Computed values

Task: estimate the ωB97M-V//ωB97X-D3(BJ) result for the gas-phase dissociative electron attachment e⁻ + WO2Et2 → W(O)Et2 + O⁻ (remark: not checked against measurements; a ground state's spin is unsure).
Answer: 0 K thermochemical threshold energy 6.07 eV